First-principles data

compound  case  theory  remark  E<sub>seg</sub> at the most stable site (reference: most stable site in bulk Rh, negative = bound) [eV]
H at the Σ5 (210)[001] symmetric tilt grain boundary in fcc Rh  areal solute density 1.24 atoms/nm²  r2SCAN meta-GGA  this method missed its lab check  -0.46